{"formula": "Zr2ZnAl", "case": "(100) slab, ~11 Å thick ({110} of the parent tetragonal lattice), outermost Al replaced by Ga", "xc": "DFT (r2SCAN)", "D(E) averaged from about 0.2 eV below to about 0.2 eV above EF [states/eV per atom]": 0.896}
{"formula": "Ir2Rh(0001) surface", "sg": "P-3m1, trigonal", "case": "film 6.6 angstroms in thickness", "xc": "HSEsol", "D(E) averaged from about 0.2 eV below to about 0.2 eV above EF [states/eV per atom]": 0.757}
{"formula": "CsCl-type OsAl(110) surface", "case": "film 12.7 angstroms in thickness", "xc": "EV93", "D(E) averaged from about 0.2 eV below to about 0.2 eV above EF [states/eV per atom]": 0.844}
{"formula": "Rh4CoAl5(110) surface", "sg": "P4/mmm, tetragonal", "case": "film 8.3 angstroms in thickness", "xc": "DFT (LDA)", "D(E) averaged from about 0.2 eV below to about 0.2 eV above EF [states/eV per atom]": 0.479, "highest spin moment of any atom [Bohr magnetons]": 0.005}
{"formula": "Sc5HfZn6", "case": "(010) film, about 14 Å thick ({110} on the underlying cubic axes), with Lu for the outermost Sc", "xc": "HSEsol", "D(E) averaged from about 0.2 eV below to about 0.2 eV above EF [states/eV per atom]": 0.721}
{"formula": "vanadium(II) oxide(001) surface", "sg": "P4/nmm, tetragonal", "case": "film 8.9 angstroms in thickness", "xc": "DFT (r2SCAN)", "remark": "doubtful: this method may have relaxed the cell to another structure than the given one", "D(E) averaged from about 0.2 eV below to about 0.2 eV above EF [states/eV per atom]": 0.550, "spin polarization ratio near the Fermi energy [%]": 80.04, "highest spin moment of any atom [Bohr magnetons]": 2.376}
{"formula": "MgCuZn2Se4", "sg": "I-42m, tetragonal", "xc": "r2SCAN+D3(BJ)", "D(E) averaged from about 0.2 eV below to about 0.2 eV above EF [states/eV per atom]": 0.657}
{"formula": "Y5PtZn4", "sg": "P4/mmm", "case": "(101) surface, 13.8 Å film", "xc": "DFT-PBEsol", "D(E) averaged from about 0.2 eV below to about 0.2 eV above EF [states/eV per atom]": 1.004}
{"formula": "PtAg5", "sg": "P-62m", "xc": "BEEF-vdW", "D(E) averaged from about 0.2 eV below to about 0.2 eV above EF [states/eV per atom]": 0.286}
{"formula": "LaPtGa2Al(100) surface", "sg": "Imm2, orthorhombic", "case": "film 17.0 angstroms in thickness", "xc": "DFT (r2SCAN)", "D(E) averaged from about 0.2 eV below to about 0.2 eV above EF [states/eV per atom]": 0.545}
{"formula": "NpAs", "sg": "Fm-3m", "case": "(001) surface, 14.3 Å film", "xc": "PBEsol+SOC", "D(E) averaged from about 0.2 eV below to about 0.2 eV above EF [states/eV per atom]": 2.901, "highest spin moment of any atom [Bohr magnetons]": 3.257, "largest single-atom μ_orb (magnitude) [Bohr magnetons]": 3.840}
{"formula": "Ti2Pt3(001) surface", "sg": "Cmcm, orthorhombic", "case": "film 9.2 angstroms in thickness", "xc": "HSE12", "D(E) averaged from about 0.2 eV below to about 0.2 eV above EF [states/eV per atom]": 0.360}
{"formula": "ZrNb2CN2", "sg": "P-3m1, trigonal", "xc": "r2SCAN+SOC", "D(E) averaged from about 0.2 eV below to about 0.2 eV above EF [states/eV per atom]": 0.387}
{"formula": "AgCu5(010) surface", "sg": "Cmmm, orthorhombic", "case": "film 21.9 angstroms in thickness", "xc": "DFT-PBEsol", "remark": "doubtful", "D(E) averaged from about 0.2 eV below to about 0.2 eV above EF [states/eV per atom]": 0.266}
{"formula": "Pd3Au3Ag(0001) surface", "sg": "P63/m, hexagonal", "case": "film 11.7 angstroms in thickness", "xc": "DFT (r2SCAN)", "D(E) averaged from about 0.2 eV below to about 0.2 eV above EF [states/eV per atom]": 0.597}
{"formula": "CuGaAl", "sg": "P4/nmm", "case": "(100) surface, 10.2 Å film", "xc": "DFT-PBEsol", "remark": "doubtful", "D(E) averaged from about 0.2 eV below to about 0.2 eV above EF [states/eV per atom]": 0.285}